Simulation summary

## Tl3PaGe2Te6 (space group C2/m)
HSE results
calculated direct band gap: 1.41 eV
bandgap calculated with spin–orbit coupling (SOC): 1.02 eV
calculated SOC-corrected minimum direct gap: 1.28 eV

## SrMg5Sb4 (space group P-3m1)
HSE results
calculated direct band gap: 1.83 eV
bandgap calculated with spin–orbit coupling (SOC): 0.71 eV
calculated SOC-corrected minimum direct gap: 1.74 eV